DFT results

According to r²SCAN+U+rVV10, the VFeSbO6 (100) surface (No. 102) has a surface energy σ of 1.50 J/m².
At the r²SCAN+rVV10 level, the ZnCu2SiTe2S2 (111) surface (No. 42) (remark: may be polar) shows a surface energy σ of 0.72 J/m².
According to DFT (r2SCAN), the MgTb2Ge2 (210) surface (No. 127) has a surface energy σ of 1.38 J/m².
At the r²SCAN+rVV10 level, the PdBi24Te23Se24 (001) surface (No. 1) shows a surface energy σ of 0.35 J/m².
At the DFT (r2SCAN) level, the (01-12) surface of ErTi2Fe9 (R-3m) shows a surface energy σ of 2.31 J/m².
At the DFT (r2SCAN) level, the Pd7Fe (116) surface (No. 139) shows a surface energy σ of 1.72 J/m².
At the r²SCAN+rVV10 level, the β-PbTeO3 (201) surface shows a surface energy σ of 0.49 J/m².
At the r²SCAN+rVV10 level, the WCs2O4 (011) surface (No. 62) shows a surface energy σ of 0.36 J/m².
At the DFT (r2SCAN) level, the BeCu2GeS4 (110) surface (No. 82) shows a surface energy σ of 0.98 J/m².
At the DFT (r2SCAN) level, the Ga3Li2SbO8 (100) surface (No. 212) shows a surface energy σ of 1.21 J/m².
According to DFT (r2SCAN), the ThSbSe (001) surface (No. 129) has a surface energy σ of 0.58 J/m².
According to DFT (r2SCAN), the ordered Mg0.75Cd0.25Te (110) surface (No. 215) has a surface energy σ of 0.36 J/m².